DFT results

When the (100) ordered ZnS0.4Se0.4Te0.2 surface [Imm2, no. 44] (8.0 Å film) is calculated with DFT-r2SCAN, the calculated E_gap is 1.99 eV.

When HfNb2 [P-3m1, no. 164] is calculated with DFT-PBEsol, the enthalpy of formation is 0.08 eV atom⁻¹.